Calculated properties

Crystal & Space group & Method & Density [g/cm³] \\
\hline
Cr12BP3 & P1 & DFT-r2SCAN & 6.12 \\